First-principles data

We ran r2SCAN meta-GGA on Pt_Pd⁰ in FePtPdNi (space group I-4m2) (32-atom host supercell) and found that its average outward relaxation of the first-neighbor shell around the defect is 0.001 Å and its largest displacement magnitude among host-lattice atoms is 0.022 Å.

When gamma2-Mn5Al8 is calculated with HISS, the density of electronic states g(E) within roughly 0.4 eV on either side of the Fermi level is 0.349 states/eV per atom, the near-E_F spin polarization is -28.51 % and the largest local magnetic moment (spin contribution) is 3.769 Bohr magnetons.

We ran GGA-PBEsol on the (010) surface plane of Tl2ZrSe3 (space group P21/m) (d_slab = 4.0 Å) and found that its EA is 3.88 eV.

When the (010) surface plane of TiNb2Mo3 (space group Amm2) (d_slab = 9.1 Å) is calculated with GGA-PBEsol, the density of electronic states g(E) within roughly 0.2 eV on either side of the Fermi level is 1.044 states/eV per atom.

When ScAl3Te6 (space group R3) is calculated with SevenNet-l3i5 (machine-learned potential), the Hill shear modulus is 15.47 GPa, the E_VRH is 40.44 GPa, the highest Gamma-point phonon wavenumber of the calculated cell is 270.1 cm⁻¹, the energy relative to the composition-weighted average of Sc2Te3 and Al2Te3 in their R-3 forms is 19.59 meV per atom, the Poisson's ratio (Voigt–Reuss–Hill average) is 0.307 and the v_L (polycrystal) is 3.242 km s⁻¹.

We ran GGA-PBEsol on a neutral Pd vacancy in Zr4CoPd (space group P4/mcc) (24-atom cell, from the pure elements) and found that its ΔE_f is 2.54 eV.

We ran v2-sregTM on As_In in rock-salt InTe (with 3.7% arsenic) (remark: doubtful) and found that its density of electronic states g(E) within roughly 0.4 eV on either side of the Fermi level is 0.460 states/eV per atom.

We ran MS-B86bl on BiAsTe3 (space group P21/m) (remark: doubtful: it includes the strain energy of another functional's geometry) and found that its ΔH_f is -0.07 eV per atom.

When Ta2NbW3 (space group Cmmm) is calculated with MACE-MPA-0 (machine-learned potential), the Hill shear modulus is 92.67 GPa, the E_VRH is 251.1 GPa, the Poisson's ratio (Voigt–Reuss–Hill average) is 0.355, the v_L (polycrystal) is 5.025 km s⁻¹, the transverse sound velocity v_t of the polycrystalline aggregate is 2.385 km s⁻¹ and the Debye temperature derived from elastic moduli is 310.1 K.

We ran GGA-PBEsol on a (100)-oriented film of SrIr2Si2 (film thickness ~8 Å, plane indexed on the ordered lattice, Ru replacing the outermost Ir atoms) and found that its vacuum work function is 3.72 eV.

We ran HSE06+D3 on a 2D slab of AlPS4 (space group C2/m) (1 monolayer) and found that its ionization potential is 6.90 eV.

We ran HSE06 hybrid DFT on V_Si⁰ (next to 3 Mo, 5 Si and 2 Ta) in Ta2MoGe2Si4 (space group C2) (27-atom host supercell) and found that its density of electronic states g(E) within roughly 0.4 eV on either side of the Fermi level is 0.262 states/eV per atom.

When the (100) surface plane of Ni4Cu3 (space group I4/mmm) (d_slab = 3.7 Å) is calculated with r2SCAN meta-GGA, the calculated energy band gap is 0.00 eV.

When Zn_Mg in MgCu5 (space group F-43m) (site fraction 1/4) is calculated with r2SCAN meta-GGA, the lattice constant a is 6.759 Å, the average of the 16 shortest interatomic distances from the doping site is 2.808 Å and the per-atom volume change ΔV/V_0 is -1.005 %.

When Co2GaGe (space group Fm-3m) is calculated with r2SCAN meta-GGA, the density of electronic states g(E) within roughly 0.4 eV on either side of the Fermi level is 0.339 states/eV per atom, the near-E_F spin polarization is 20.24 % and the largest local magnetic moment (spin contribution) is 0.814 Bohr magnetons.

When Ni_Ru in Mg3Ru2Ga3 (space group P-62m) (site fraction 1/6) is calculated with rev-vdW-DF2 (remark: doubtful: it includes the strain energy of another functional's geometry), the substitution energy E_sub is -0.03 eV.